Computed values

Compound  Space group  Case  Method  Result  experiment
NaBiS2  R-3m, #166  arsenic-for-sulfur substitution, on 1 of 14 sublattice sites  PBE  net spin moment of the cell 0.978 μB; largest spin moment on one atom 0.228 μB  -
Mo  Im-3m  (111) surface, 9.9 Å film  PET-OMat-S (machine-learned potential)  surface energy 2.99 J/m²  Mo (bcc, Im-3m): mean surface energy = 2.2 J/m²